When Sr2SeI2 in C2/m, No. 12 is calculated with PET-OMAD-S+D3(BJ) (machine-learned potential), the shear modulus (Hill average) is 12.41 GPa, the Young's modulus (Hill average) is 31.87 GPa and the Poisson's ratio (Hill average) is 0.284.

As measured, Bi2Se3 (R-3m) has a Young's modulus of 58.6 GPa (film, polycrystalline, (00l)-textured, nanoindentation). We ran GFN1-xTB (tight binding) on Bi2Se3 in Cm, No. 8 and found that its shear modulus (Hill average) is 12.36 GPa, its Young's modulus (Hill average) is 33.75 GPa and its Poisson's ratio (Hill average) is 0.365.

We ran MACE-MPA-0 (machine-learned potential) on Ni5Sc4Sr in P4/mmm, No. 123 and found that its shear modulus (Hill average) is 33.37 GPa, its Young's modulus (Hill average) is 87.44 GPa, its elastic constant C11 is 134.9 GPa, its elastic constant C12 is 46.32 GPa, its elastic constant C13 is 47.06 GPa and its elastic constant C33 is 140.2 GPa.

We ran SevenNet-0 (machine-learned potential) on Au2Ca2Ba in I4/mmm, No. 139 and found that its shear modulus (Hill average) is 11.54 GPa, its Young's modulus (Hill average) is 30.71 GPa, its elastic constant C11 is 51.69 GPa, its elastic constant C12 is 22.48 GPa, its elastic constant C13 is 20.41 GPa and its elastic constant C33 is 43.94 GPa.

We ran PET-OMat-S (machine-learned potential) on ScAsS in P4/nmm, No. 129 and found that its shear modulus (Hill average) is 52.32 GPa, its Young's modulus (Hill average) is 131.3 GPa, its elastic constant C11 is 170.8 GPa, its elastic constant C12 is 77.14 GPa, its elastic constant C13 is 37.10 GPa and its elastic constant C33 is 165.2 GPa.

When SnIrMnTi in F-43m, No. 216 is calculated with DFT-PBEsol, the shear modulus (Hill average) is 102.9 GPa, the Young's modulus (Hill average) is 267.1 GPa, the elastic constant C11 is 346.8 GPa, the elastic constant C12 is 157.4 GPa and the elastic constant C44 is 108.8 GPa.

We ran DFT (r2SCAN) on GaIn3Se4 in Pm-3m, No. 221 (remark: doubtful) and found that its shear modulus (Hill average) is 22.84 GPa, its Young's modulus (Hill average) is 60.87 GPa, its energy of mixing from InSe and GaSe in the Fm-3m structure is 7.942 meV/atom, its Poisson's ratio (Hill average) is 0.333, its longitudinal speed of sound in a polycrystal is 3.804 km/s and its transverse speed of sound in a polycrystal is 1.905 km/s.

When Mo2WTi2Ta in P4/mmm, No. 123 is calculated with MACE-MPA-0 (machine-learned potential), the shear modulus (Hill average) is 33.84 GPa, the Young's modulus (Hill average) is 95.09 GPa, the elastic constant C11 is 256.6 GPa, the elastic constant C12 is 123.8 GPa, the elastic constant C13 is 122.8 GPa and the elastic constant C33 is 251.2 GPa.

We ran PET-OMAD-S (machine-learned potential) on Cd8SeSTe6 in Pm, No. 6 and found that its shear modulus (Hill average) is 14.27 GPa, its Young's modulus (Hill average) is 38.54 GPa, its highest zone-centre vibration of the computed cell is 255.8 cm⁻¹, its energy of mixing from Cd4STe3 and Cd4SeTe3 in the R3m structure is -0.487 meV/atom, its Poisson's ratio (Hill average) is 0.351 and its longitudinal speed of sound in a polycrystal is 3.291 km/s.

We ran PET-OMat-S (machine-learned potential) on Pt7Co in Fm-3m, No. 225 and found that its shear modulus (Hill average) is 62.99 GPa, its Young's modulus (Hill average) is 172.6 GPa, its elastic constant C11 is 276.9 GPa, its elastic constant C12 is 194.4 GPa, its elastic constant C44 is 83.70 GPa and its highest zone-centre vibration of the computed cell is 193.8 cm⁻¹.

When CuLaSTe in P21/c, No. 14 is calculated with DFT (r2SCAN), the shear modulus (Hill average) is 34.49 GPa, the Young's modulus (Hill average) is 87.92 GPa, the Poisson's ratio (Hill average) is 0.275, the longitudinal speed of sound in a polycrystal is 4.187 km/s, the transverse speed of sound in a polycrystal is 2.334 km/s and the elastic Debye temperature is 269.2 K.

When AlGa3N3P in R3m, No. 160 is calculated with PET-MAD-S 1.6+D3(BJ) (machine-learned potential), the shear modulus (Hill average) is 90.47 GPa, the Young's modulus (Hill average) is 227.4 GPa, the elastic constant C11 is 302.8 GPa, the elastic constant C12 is 95.92 GPa, the elastic constant C13 is 73.05 GPa and the elastic constant C33 is 315.1 GPa.

When TlNb5 in Cmmm, No. 65 is calculated with PET-OMat-S (machine-learned potential), the shear modulus (Hill average) is 57.22 GPa, the Young's modulus (Hill average) is 152.9 GPa, the highest zone-centre vibration of the computed cell is 223.4 cm⁻¹, the Poisson's ratio (Hill average) is 0.336, the longitudinal speed of sound in a polycrystal is 4.871 km/s and the transverse speed of sound in a polycrystal is 2.422 km/s.

When SnSi8C in Cm is calculated with DFT-PBEsol, the shear modulus (Hill average) is 56.34 GPa, the Young's modulus (Hill average) is 141.1 GPa, the Poisson's ratio (Hill average) is 0.252, the Vickers hardness (empirical estimate) is 8.507 GPa, the longitudinal speed of sound in a polycrystal is 7.370 km/s and the transverse speed of sound in a polycrystal is 4.244 km/s.

When CuCo5 in Pmn21, No. 31 is calculated with PET-OMat-S (machine-learned potential), the shear modulus (Hill average) is 81.49 GPa, the Young's modulus (Hill average) is 212.2 GPa and the Poisson's ratio (Hill average) is 0.302.

When Si2S in P21/m, No. 11 is calculated with BEEF-vdW, the shear modulus (Hill average) is 21.14 GPa, the Young's modulus (Hill average) is 51.35 GPa and the Poisson's ratio (Hill average) is 0.214.